{"formula": "K3NS2O6·H2O(01-1) surface", "sg": "P-1", "case": "O-terminated, with 2 O beneath, from the bulk band edges", "xc": "DFT-HSE06", "electron affinity χ [eV]": 0.1}
{"formula": "ZnFeF4(110) surface", "sg": "Cmmm", "case": "F-terminated, with Zn beneath, from the bulk band edges", "xc": "r²SCAN+U", "electron affinity χ [eV]": 4.0}
{"formula": "KLi3GeO4", "sg": "P-1", "case": "(001) surface, ending in O over O and Li, from the bulk band edges", "xc": "DFT-HSE06", "electron affinity χ [eV]": 0.9}
{"formula": "orthorhombic BeSiN2(110) surface", "case": "BeN-terminated, with BeN and SiN beneath, from the bulk band edges", "xc": "DFT-r2SCAN", "electron affinity χ [eV]": 1.9}
{"formula": "BaAs2(011) surface", "sg": "Pc", "case": "As-terminated, with As beneath, from the bulk band edges", "xc": "DFT-HSE06", "electron affinity χ [eV]": 2.9}
{"formula": "Li2SrGeS4(100) surface", "sg": "I-42m", "case": "terminated by 2 S, with Li2SrGe beneath, from the bulk band edges", "xc": "DFT-HSE06", "electron affinity χ [eV]": 4.0}
{"formula": "Ba3Cr2MoO9", "sg": "P63/mmc", "case": "(10-12) surface, ending in Ba (out of BaO2) over half a plane of Ba, 2 O (out of BaO2) and Cr, from the bulk band edges", "xc": "DFT-HSE06", "electron affinity χ [eV]": 1.8}
{"formula": "LiWSbO6", "sg": "Pbcn", "case": "(110) surface, ending in LiO over O, from the bulk band edges", "xc": "DFT-r2SCAN", "electron affinity χ [eV]": 4.6}
{"formula": "Sr3Co(CN)3", "sg": "P63/m", "case": "(0001) surface, ending in Sr3Co(CN)3 over Sr3Co(CN)3, from the bulk band edges", "xc": "DFT-r2SCAN", "electron affinity χ [eV]": 1.5}
{"formula": "double perovskite Ca2FeOsO6(010) surface", "case": "terminated by half a layer of O, with half a layer of O, Ca, O, FeOs, O, Ca, 2 O, 2 O and Ca beneath, from the bulk band edges", "xc": "r²SCAN+U", "electron affinity χ [eV]": 4.1}
{"formula": "Ni3Mo2O8(SeO3)", "sg": "P-1", "case": "(001) surface, O-terminated, with 2 O beneath, from the bulk band edges", "xc": "r²SCAN+U", "electron affinity χ [eV]": 4.6}
{"formula": "CaGeO3 perovskite(010) surface", "sg": "Pnma", "case": "CaO-terminated, with O beneath, from the bulk band edges", "xc": "DFT-HSE06", "electron affinity χ [eV]": 1.2}
{"formula": "SrSnO3", "sg": "Imma", "case": "(011) surface, ending in half a plane of O over Sr, from the bulk band edges", "xc": "DFT-r2SCAN", "electron affinity χ [eV]": 2.7}
{"formula": "ruarsite (RuAsS)", "sg": "P21/c", "case": "(100) surface, S-terminated, with Ru beneath, from the bulk band edges", "xc": "DFT-HSE06", "electron affinity χ [eV]": 5.0}
{"formula": "ordered CuIn0.5Ga0.5Se2(001) surface", "sg": "I-42m", "case": "terminated by half a layer of Cu, with 2 Se beneath, from the bulk band edges", "xc": "DFT-HSE06", "electron affinity χ [eV]": 4.4}
{"formula": "Sn2TeSe6(40-1) surface", "sg": "C2/m", "case": "Se-terminated, with Te beneath, from the bulk band edges", "xc": "DFT-HSE06", "electron affinity χ [eV]": 5.1}